Calculated properties

## In-Zn-O in the amorphous phase (In:Zn at. ratio 1:3), Zn atom (bonded to 4 O; 3.46 Å from the defect) at interstitial H (charge -1; as a hydroxyl; nearest metals Zn at 2.4 Å, Zn at 2.4 Å, In at 2.5 Å, In at 2.6 Å and Zn at 3.4 Å)
r2SCAN results
remark: such values missed their lab check; a learned potential made the glass; it may ionize in a larger cell; metals trap two of the electrons, and in HSE06 such forms are almost never as stable as charge +1
nuclear quadrupole coupling constant C_Q of ⁶⁷Zn: 26.9 MHz
quadrupolar asymmetry: 0.47

## bond scission of adsorbed COOH that gives CO<sub>2</sub>* and H* on molybdenum (111)
r2SCAN+rVV10//rev-vdW-DF2 results
remark: the same calculation in rev-vdW-DF2 missed its lab check
transition-state energy relative to the adsorbed reactant: 0.52 eV

## amorphous Al<sub>2</sub>O<sub>3</sub> with 7.2 OH/nm², Mo(CO)6 adsorbed on a full inhibitor layer of trichloro(propyl)silane (bound by Si(nPr)Cl3 + H* → SiC3H7Cl2* + HCl; 2.7 per nm²), less one molecule per cell,, 1.11 nm² surface unit cell
transition-state theory on r2SCAN+rVV10 results
remark: not checked against measurements; one patch of a glass that a learned potential made; the slab has a lower form; with estimated vibrations
molecular desorption activation energy from the local Arrhenius slope at 250 °C: 0.71 eV
log10 of the pre-exponential factor for molecular desorption in s⁻¹ at 250 °C: 16.4
150 °C rate constant for desorption as the intact molecule, as log10(k/s⁻¹): 7.9
250 °C rate constant for desorption as the intact molecule, as log10(k/s⁻¹): 9.6
350 °C rate constant for desorption as the intact molecule, as log10(k/s⁻¹): 10.7

## a-SiCN:H with 39 at.% H (modeled as Si<sub>36</sub>N<sub>22</sub>C<sub>28</sub>H<sub>54</sub>), reaction Si-CH3 + H2O → Si-OH + CH4 of one molecule with one Si-CH3 bond, typical-bond average, N = 3
r2SCAN+rVV10 results
remark: this method missed its lab check on reaction energies; the glass is a bond-switching model
reaction energy (relative to the gas-phase molecule and pristine glass, by-product in the gas phase, negative if exothermic): -1.22 eV

## H_i point defect near the interface of a-Al<sub>2</sub>O<sub>3</sub> on a-SiO<sub>2</sub>, distance to interface 2 = 3.5 Å, in a-SiO<sub>2</sub>, CN(O) = 1 at q = +1, CN(Al) = 2 at q = -1
r2SCAN results
remark: one site in one model; a metastable level in HSE06; not converged with the cell's size; its depth differs with its charge; the same calculation in HSE06 missed its lab check
thermodynamic charge-state transition energy (+1/0) measured from the valence band top of amorphous Al<sub>2</sub>O<sub>3</sub>: 4.25 eV

## CH2CHCH adsorbed on Ru(0001)
rev-vdW-DF2 results
remark: this method missed its lab check
reaction energy of formation from gaseous CH<sub>4</sub> and gaseous H<sub>2</sub>: 1.91 eV

## an isolated pair of neutral B and Rb atoms, lowest electronic state found
scalar-relativistic r2SCAN results
energy spacing of the two most stable electronic configurations identified at an interatomic distance of 0.4 Å: 0.53 eV
energy spacing of the two most stable electronic configurations identified at an interatomic distance of 0.45 Å: 0.46 eV
energy spacing of the two most stable electronic configurations identified at an interatomic distance of 0.5 Å: 0.50 eV
energy spacing of the two most stable electronic configurations identified at an interatomic distance of 0.6 Å: 0.39 eV
energy spacing of the two most stable electronic configurations identified at an interatomic distance of 0.7 Å: 0.64 eV
energy spacing of the two most stable electronic configurations identified at an interatomic distance of 2.2 Å: 0.78 eV

## amorphous multicomponent oxide with In, Ga and Zn cations in a mole ratio of 4:1:1, O atom (bonded to 3 In and 1 Ga; 2.84 Å from the defect) at interstitial H (charge -1; as H on metal; nearest metals In at 1.7 Å, In at 2.1 Å, In at 3.1 Å, Ga at 3.2 Å and Ga at 3.4 Å)
r2SCAN results
remark: not checked against measurements; a learned potential made the glass; usually not the lowest form at this charge; without the cell's charged background, about 0.2 eV higher per unit of positive charge; with the core hole its sign may differ
O 1s BE shift (initial state only) vs. mean O BE of the defect-free film: 0.08 eV
change in the atom's initial-state O 1s binding energy on introducing the defect: -0.31 eV

## exit-channel complex of the gas-phase InCl<sub>3</sub> + AlH<sub>3</sub> → InHCl<sub>2</sub> + AlH<sub>2</sub>Cl ligand exchange, multiplicity = 1
PW6B95-D3(BJ)//ωB97X-D3(BJ) results
remark: not checked against measurements
ΔH_298 with respect to the isolated reactants: -205.3 kJ/mol

## (Al, V)-codoped t-ZrO<sub>2</sub> (P42/nmc) with dopants on 6.25% and 6.25% of cation sites, respectively, zero stress, one Zr<sub>28</sub>Al<sub>2</sub>V<sub>2</sub>O<sub>64</sub> special quasirandom structure (SQS)
r2SCAN+rVV10 results
remark: not checked against measurements; the tetragonal cell is distorted, and is tetragonal only on average
minimum pseudocubic lattice parameter: 5.065 Å
intermediate edge length of the pseudocubic cell: 5.077 Å
longest pseudocubic lattice parameter: 5.213 Å

## SiH<sub>2</sub>I<sub>2</sub> on a (2×1)-O overlayer at threefold hollows on W(110), θ_O = 1/2 ML, intact molecule, surface coverage 0.88 nm^-2
r2SCAN+rVV10 results
remark: at best metastable, as a reacted form is lower in r2SCAN+rVV10
distortion energy of the surface on adsorption: 0.09 eV
adsorbate distortion energy: 0.02 eV
interaction energy between the distorted adsorbate and distorted surface: -0.92 eV
non-local dispersion part of the adsorption energy: -0.57 eV
ΔE<sub>ZPE</sub> on adsorption: 0.01 eV
maximum adsorbate vibrational wavenumber (harmonic approximation): 2286 cm^-1

## gaseous Si(O)Me2⁻, doublet, anion of: dimethyloxosilicon
ωB97X-D3(BJ) results
distance between the silicon and oxygen atoms: 1.567 Å
distance between the central Si atom and a coordinating C atom: 1.922 Å
C-Si-C bond angle: 103 deg
C–Si–O valence angle: 115 deg

## SnO2 (P42/mnm) with H on 2.08% of the O sites (1.1×10²¹ cm⁻³), periodic array of neutral dopants, at the undoped r2SCAN lattice, no spin-orbit coupling
HSE06 on r2SCAN geometries results
remark: this method missed its lab check
rigid-band blue shift of the absorption edge of the undoped host at the same electron density: 1.510 eV
optical effective mass m*<sub>opt</sub> from rigidly filling the undoped host's conduction band with as many electrons: 0.386 m₀
unscreened plasmon energy of the undoped host at matched electron density in the rigid-band approximation (RBA): 2.03 eV

## OH-terminated α-cristobalite SiO<sub>2</sub>(101) bearing 4.9 single Si–OH groups per square nanometer, surface O atom (bonded to Si, and to Si of the adsorbate; 0.3 Å below the adsorbate-free surface's top heavy atom) beside the adsorbed product of the step O-Si(nPr)Cl2* + H → O-Si(nPr)Cl* + HCl (earlier: Si(nPr)Cl3 binds at O-H and loses Cl as HCl), areal coverage of 0.61 per square nanometer
r2SCAN+rVV10 results
remark: the product may have lower forms
d_O-Si: 1.62 Å
O(surface)-Si(adsorbate) bond distance: 1.64 Å

## AlN (wurtzite), O content 12.5% of anion sites, compensating cation vacancies 4.17% of cation sites, relaxed lattice, Al<sub>46</sub>N<sub>42</sub>O<sub>6</sub> simulation cell, single ferroelectric domain
PBEsol results
remark: the same calculation in r2SCAN+rVV10 missed its lab check
piezoelectric strain constant d<sub>33</sub>: 6.7 pm/V
piezoelectric strain constant d<sub>31</sub>: -3.2 pm/V
piezoelectric strain constant d<sub>15</sub>: -3.3 pm/V
thin-film piezoelectric coefficient d33,f along c, substrate-clamped: 4.75 pm/V

## single Cu adatom on a 2-ML pseudomorphic Co film on Cu(100)
transition-state theory on PBEsol results
remark: not checked against measurements; the added element's arrangement is assumed
surface-diffusion hop rate per path, lowest-barrier direction, 25 °C: 9400 s⁻¹
surface-diffusion hop rate per path, lowest-barrier direction, 100 °C: 480000 s⁻¹
surface-diffusion hop rate per path, lowest-barrier direction, 250 °C: 4.3e+07 s⁻¹
surface-diffusion hop rate per path, lowest-barrier direction, 400 °C: 5.2e+08 s⁻¹